Calculated properties

[r2SCAN+rVV10] Pca2_1 HfO2 (101) slab in vacuum (8 cation layers), polar axis along c, 1 H2O adsorbed on each surface per 36 Å² cell (remark: not checked against measurements; the bare film is only metastable; it may have no barrier to the lower form; sensitive to the arrangement of H; only metastable): ΔIP vs. bare film (bulk VBM reference, mean of both surfaces) = 0.23 eV
[r2SCAN] rock-salt TaC (space group Fm-3m), W on Ta's site next to a vacancy of Ta, in the lowest form on its migration path (remark: a rival form or path lies close; not checked against measurements): lowest principal elastic dipole moment (positive sign: defect expands the lattice) = -8.3 eV, middle principal value of the elastic dipole tensor Pij (positive = expands the crystal) = -8.3 eV, highest principal component of the elastic dipole tensor, P_max (positive for expansion of the host) = -7.2 eV
[r2SCAN on HSE06 geometries] rutile TiO2 (space group P42/mnm), Tc on Ti's site, charge -1, spin 1, about D2h symmetry, nucleus: Tc with 6 O at 2.00 to 2.05 Å, part of the defect and with the most spin: net spin within the atom's Voronoi cell = 1.661 electrons
[r2SCAN with a full core hole] amorphous gallium zinc oxide with an atomic Ga:Zn ratio of 5:1, O atom (neighbours Ga at 1.85 Å (which has 4 O), Ga at 1.86 Å (4 O), Ga at 2.04 Å (5 O)), pristine structure from quench run 7, 1 eV line broadening, absolute energy scale set by the measured peak of ZnO (remark: such values missed their lab check; a learned potential made the glass): E_onset (O K-edge, σ = 0.25 Mb) = 532.73 eV, centroid energy of the O K-edge absorption spectrum between 528 and 548 eV = 538.81 eV, O K-edge XANES peak energy (peak 1 of 3) = 534.4 eV, energy of the 2nd of 3 peaks in the O K-edge XANES = 538.0 eV, oxygen K-edge NEXAFS peak position (3rd peak out of 3) = 545.0 eV
[rev-vdW-DF2] unpassivated (010) face of β-Ga2O3, ordered monolayer of the sulfonic acid C18H38O3S (R-SO3H → RSO3* + H*, R = octadecyl, H* on a surface anion) (remark: not checked against measurements; the uncoated surface has a lower, rebuilt form; a small difference, which magnifies errors): ΔE per added molecule (1.46 → 2.91 molecules/nm², ΔE < 0 favorable) = -3.9 eV, ΔE per added molecule (2.91 → 4.37 molecules/nm², ΔE < 0 favorable) = -3.8 eV
[rev-vdW-DF2] pristine Ir(111) slab, band of the antisymmetric C-H stretch of CH3 bonded to C (4 modes per cell) at the reacting site after the step ZnEt* → Zn* + Et* (earlier: ZnEt2 dissociates at its bond to Et), 1.0 nm² supercell (remark: the product may have lower forms): d_avg of the bonds involved in the stretching mode = 1.107 Å
[r2SCAN-D4//ωB97X-D3(BJ)] the gas-phase ligand exchange Si(CH3)3(N(CH3)2) + GeH4 → SiH(CH3)3 + GeH3N(CH3)2 (remark: not checked against measurements): enthalpy change from reactants to products at 298 K = 58.2 kJ/mol
[transition-state theory on r2SCAN+rVV10] isolated Cr adatom on Mg(0001) (remark: this method missed its lab check on barriers; only a scale, as the barrier is under 3 kT): hopping rate per path in the easiest direction at 25 °C = 1.4e+12 s⁻¹, hopping rate per path in the easiest direction at 100 °C = 1.4e+12 s⁻¹, hopping rate per path in the easiest direction at 250 °C = 1.4e+12 s⁻¹, hopping rate per path in the easiest direction at 400 °C = 1.5e+12 s⁻¹
[LDA] polar Pca2₁ phase of Hf0.5Zr0.5O2 with 3.12 cat.% Sr and 6.25 cat.% Ta, zero pressure, one Zr15Hf14Ta2SrO64 SQS: direction-averaged clamped-strain static permittivity = 23.4, static dielectric constant along the long a axis at fixed strain = 20.8, static relative permittivity εr along the b axis at constant strain = 26.0, static k value along the polar c axis at fixed strain = 23.5
[r2SCAN-D4//ωB97X-D3(BJ)] product adduct in the gas-phase ligand-exchange reaction of TiF4 with Ga(CH3)3 to give Ti(CH3)F3 and Ga(CH3)2F, multiplicity: singlet (remark: not checked against measurements): H_rel (298 K, separated reactants as zero) = -50.2 kJ/mol
[rev-vdW-DF2] Mo/Si-terminated tetragonal MoSi2(110) surface with one top-plane Si atom replaced by Zr: perpendicular height of zirconium measured from the outermost atoms of the clean surface = 0.71 Å, off-site relaxation distance of zirconium = 0.71 Å, shortest Zr–Si distance = 2.67 Å, shortest Zr–Mo distance = 2.80 Å, q_Bader(Zr) = 1.15 e, maximum relaxation distance of any host atom = 0.10 Å
[r2SCAN+rVV10//rev-vdW-DF2] reaction Mo(CH2CHCH2)Cp(CO)2* → Mo(cyclo[CCHCHCHCH])(CH2CHCH2)(CO)2* + H* on Mo(110) precovered with 4.6 O per nm², 1.75 nm² surface supercell (remark: the same calculation in rev-vdW-DF2 missed its lab check on clean surfaces' barriers; the barrier may be too high, as the path starts above the reactants' lowest state; any barrier to entering the layer is left out): ETS relative to the gas-phase reactant = -3.86 eV
[RPBE on rescaled PBEsol geometries] Ni (space group No. 225), [011] step on the (100) surface, obtained from the unreconstructed stepped (7 -1 1) surface with single-layer steps and 8.6 Å terraces (remark: such dipoles came out smaller than the few measured ones): step-induced dipole moment μ per edge repeat (μ > 0 lowers the work function) = 0.070 D
[r2SCAN ΔSCF on r2SCAN+rVV10 geometries] clean GaN(10-10) surface, F atom (in C5HF6O2; bonded to C; F-C 1.31 Å; one of 2 alike) of reacted hexafluoroacetylacetone (enol) (split into C5HF6O2 (on Ga and N) and H (on N)), areal coverage of 1.01 per square nanometer (remark: not checked against measurements; other products may be lower): F 1s binding energy shift with respect to F bonded to C in Hhfac vapor, average of 3 like atoms = -0.93 eV, initial-state part of the F 1s shift (relative to F bonded to C in gaseous Hhfac, a mean over 3 such atoms) = 0.17 eV, final-state (screening) part of the F 1s shift (relative to F bonded to C in gaseous Hhfac, a mean over 3 such atoms) = -1.10 eV
[r2SCAN on r2SCAN+rVV10 geometries] pristine copper (111) substrate, Ga atom (bonded to 3 F, and to Cu of the surface) of intact adsorbed GaF3, areal coverage of 1.14 per square nanometer: atoms-in-molecules (AIM) charge on Ga in the ground state = 1.54 e, Ga Bader charge (core-hole state, incl. hole charge) = 1.62 e, Bader electrons gained by the adsorbate upon core-hole creation (overestimates the charge transfer) = 0.88
[PBE0-D3(BJ) on r2SCAN+rVV10 geometries] SiO2 glass of ordinary density modelled by the bond-switching method, one HF molecule (remark: not checked against measurements; the glass is a bond-switching model): median percolation barrier for permeation through 5 glass cells, each measured from the free gas = 0.07 eV, median migration energy Em of 5 model cells (deepest site to the peak of the lowest-barrier path across the glass) = 0.46 eV